Simulation summary

Q: What does r2SCAN shifted to the HSE06 gap give for tetragonal Ba₃Sc₂O₅F₂ [#139]?
A: The refractive index at 589 nm (E ⊥ c) is 1.91 and the refractive index along the c axis at 589 nm is 1.89.

Task: estimate the r2SCAN+rVV10 shifted to the HSE06 gap result for triclinic SrSb₂F₁₂ [#2].
Answer: refractive index at 589 nm for light polarized at 42° to b 1.49, real part of the refractive index at 589 nm with the electric field 23° off the a axis 1.50 and refractive index at 28° from [001] at a wavelength of 589 nm 1.51